{"formula": "CaSr3S4", "sg": "P4/mmm", "case": "+3% biaxial strain in the (100) plane", "xc": "GGA-PBEsol", "lowest ω_opt(Γ) (< 0 if imaginary) [1/cm]": 60.39, "one-third of the trace of the high-frequency dielectric tensor": 4.852, "directionally averaged long-wavelength refractive index": 2.203}
{"formula": "cubic CsO4Cl", "xc": "SevenNet-l3i5 (machine-learned potential)", "lowest ω_opt(Γ) (< 0 if imaginary) [1/cm]": 28.48}
{"formula": "Si2Ge3C", "sg": "Cm", "xc": "PET-OMAD-S (machine-learned potential)", "lowest ω_opt(Γ) (< 0 if imaginary) [1/cm]": 89.33}
{"formula": "BaSrY2Se6 (barium strontium yttrium selenide)", "sg": "Cm", "xc": "MACE-MPA-0+D3(BJ) (machine-learned potential)", "remark": "doubtful: it relaxed to a cell whose proportions differ from the given one's by over 8%", "lowest ω_opt(Γ) (< 0 if imaginary) [1/cm]": 36.39}
{"formula": "Hf2TiTaN", "sg": "P4/mmm", "xc": "r²SCAN", "lowest ω_opt(Γ) (< 0 if imaginary) [1/cm]": 120.4}
{"formula": "Zn6PbS6Se", "sg": "R3m", "case": "constrained to the Zn6HgS6Se lattice", "xc": "r²SCAN", "lowest ω_opt(Γ) (< 0 if imaginary) [1/cm]": -34.12}
{"formula": "MoS2 (molybdenum sulfide)", "sg": "R-3m", "xc": "rVV10", "lowest ω_opt(Γ) (< 0 if imaginary) [1/cm]": 189.3}
{"formula": "Cd5ZnSSe5", "sg": "R3", "case": "(0001) plane strained biaxially by -1%", "xc": "GGA-PBEsol", "lowest ω_opt(Γ) (< 0 if imaginary) [1/cm]": 35.09}
{"formula": "CdPb3Te4 (cadmium lead telluride)", "sg": "Pmm2", "case": "constrained to the CdHg3Te4 lattice", "xc": "GGA-PBEsol", "lowest ω_opt(Γ) (< 0 if imaginary) [1/cm]": -33.64}
{"formula": "MgZn3Te4 (magnesium zinc telluride)", "sg": "Pmm2", "xc": "GGA-PBEsol", "lowest ω_opt(Γ) (< 0 if imaginary) [1/cm]": 44.53, "average lattice thermal conductivity at 300 K [W/mK]": 11.75, "lattice thermal conductivity (κxx + κyy + κzz)/3 at 300 K with one isotope per element [W/mK]": 12.10}
{"formula": "HgZnS2 (mercury zinc sulfide)", "sg": "Pmn21", "xc": "optPBE-vdW", "lowest ω_opt(Γ) (< 0 if imaginary) [1/cm]": 19.46}
{"formula": "PtHgF6", "sg": "R-3", "xc": "LDA", "lowest ω_opt(Γ) (< 0 if imaginary) [1/cm]": 100.9, "one-third of the trace of the high-frequency dielectric tensor": 3.911, "directionally averaged long-wavelength refractive index": 1.978, "optical birefringence (extraordinary minus ordinary)": 0.092}
{"formula": "Sr2PtH4 (strontium platinum hydride)", "sg": "I4/mmm", "case": "(001) plane strained biaxially by -1%", "xc": "optB88-vdW", "lowest ω_opt(Γ) (< 0 if imaginary) [1/cm]": 86.53}
{"formula": "intermetallic HfRuSn", "sg": "F-43m", "xc": "HSE06", "lowest ω_opt(Γ) (< 0 if imaginary) [1/cm]": 130.9}
{"formula": "Cd3ZnSe4 (cadmium zinc selenide)", "sg": "R3m", "case": "at 2 gigapascals", "xc": "Stillinger-Weber (force field)", "lowest ω_opt(Γ) (< 0 if imaginary) [1/cm]": 48.60}
{"formula": "intermetallic SrAg5", "sg": "P6/mmm", "case": "(11-20) plane strained biaxially by +3%", "xc": "CHGNet 0.3.0 (machine-learned potential)", "lowest ω_opt(Γ) (< 0 if imaginary) [1/cm]": 17.32}
{"formula": "SnSSe", "sg": "Pmn21", "xc": "rVV10", "lowest ω_opt(Γ) (< 0 if imaginary) [1/cm]": 25.67}
{"formula": "CdHg4Se2Te3", "sg": "R3m", "xc": "MACE-MPA-0 (machine-learned potential)", "lowest ω_opt(Γ) (< 0 if imaginary) [1/cm]": 17.41}
{"formula": "K2LiIrBr6 (potassium lithium iridium bromide)", "sg": "P-3m1", "xc": "r²SCAN", "lowest ω_opt(Γ) (< 0 if imaginary) [1/cm]": -26.17, "one-third of the trace of the high-frequency dielectric tensor": 3.236, "directionally averaged long-wavelength refractive index": 1.799, "optical birefringence (extraordinary minus ordinary)": -0.021}
{"formula": "LiCa2AgBr6 (lithium calcium silver bromide)", "sg": "R3", "xc": "PET-MAD-S 1.6 (machine-learned potential)", "lowest ω_opt(Γ) (< 0 if imaginary) [1/cm]": 49.48}
{"formula": "Ruddlesden-Popper Sr2TiO4", "sg": "I4/mmm", "case": "(110) plane strained biaxially by +1.5%", "xc": "rigid-ion Morse (force field)", "lowest ω_opt(Γ) (< 0 if imaginary) [1/cm]": 99.27}
{"formula": "Ca4GaSb (calcium gallium antimonide)", "sg": "P4/mmm", "xc": "PET-MAD-S 1.6 (machine-learned potential)", "lowest ω_opt(Γ) (< 0 if imaginary) [1/cm]": 75.34}
{"formula": "RbK2ScCl6", "sg": "R-3", "xc": "GGA-PBEsol", "lowest ω_opt(Γ) (< 0 if imaginary) [1/cm]": 56.95, "one-third of the trace of the high-frequency dielectric tensor": 2.606, "directionally averaged long-wavelength refractive index": 1.614, "optical birefringence (extraordinary minus ordinary)": 0.022}
{"formula": "HfZr2PbO8 (hafnium zirconium lead oxide)", "sg": "I-42m", "case": "at 2.5 gigapascals", "xc": "r²SCAN", "lowest ω_opt(Γ) (< 0 if imaginary) [1/cm]": 48.87, "one-third of the trace of the high-frequency dielectric tensor": 5.397, "directionally averaged long-wavelength refractive index": 2.323, "optical birefringence (extraordinary minus ordinary)": -0.146}